Computed values

tetragonal URhSi5 in P4/mmm by PET-OMat-S (machine-learned potential) => formation energy -0.28 eV/atom